{"compound": "Hf4GaPC2", "space_group": "P-6m2", "method": "HSE06", "second-order elastic constant C33 [GPa]": 304.9, "second-order elastic constant C44 [GPa]": 134.2, "isotropic Poisson ratio (VRH)": 0.204, "polycrystalline longitudinal elastic wave velocity v_l [km/s]": 5.448, "S-wave velocity of the polycrystalline material [km/s]": 3.322, "Debye temperature Θ_D from the average sound velocity [K]": 435.9}
{"compound": "Hf2Mo2SSe5Te2", "space_group": "No. 6", "method": "rVV10", "E_form [eV/atom]": -0.70}
{"compound": "LiCa4Al3N6", "space_group": "No. 229", "method": "HSE06", "isotropic Poisson ratio (VRH)": 0.266, "polycrystalline longitudinal elastic wave velocity v_l [km/s]": 6.858, "S-wave velocity of the polycrystalline material [km/s]": 3.871, "Debye temperature Θ_D from the average sound velocity [K]": 509.1}
{"compound": "lithium zinc bromide", "space_group": "No. 111", "method": "HSE06", "computed E_g [eV]": 5.00}
{"compound": "YRuRhAs2", "space_group": "No. 119", "method": "HSE06", "incompressibility [GPa]": 160}
{"compound": "Nb3Mo2", "space_group": "I4/mmm", "method": "PBEsol", "density of states within about 0.2 eV of the Fermi energy [states/eV per atom]": 0.738, "G_VRH [GPa]": 76.59, "VRH-averaged elastic modulus E [GPa]": 206.0, "second-order elastic constant C11 [GPa]": 391.3, "second-order elastic constant C12 [GPa]": 135.4, "second-order elastic constant C13 [GPa]": 140.4}
{"compound": "AlInWO6", "space_group": "No. 149", "method": "HSE06", "E_form [eV/atom]": -2.14}
{"compound": "Be2HgZnSe4", "space_group": "No. 8", "system": "+5.4% shear strain between [100] and [010]", "method": "HISS", "computed E_g [eV]": 2.44}
{"compound": "RbAu3Te2", "space_group": "P-3m1", "method": "PET-OMat-S (machine-learned potential)", "incompressibility [GPa]": 6}
{"compound": "B3N2P", "space_group": "No. 119", "method": "PBEsol", "computed lowest direct band-gap energy E_dir [eV]": 1.461}
{"compound": "MoPt", "space_group": "No. 51", "system": "+3.6% shear strain between [010] and [001]", "method": "MEAM (force field)", "remark": "without LO-TO splitting", "highest-frequency Γ mode without LO–TO splitting [cm⁻¹]": 337}
{"compound": "ZnNS3", "space_group": "No. 12", "method": "r2SCAN+D3(BJ)", "wavenumber of the lowest-lying optical phonon at the Brillouin zone centre (negative if imaginary) [cm⁻¹]": -61.40}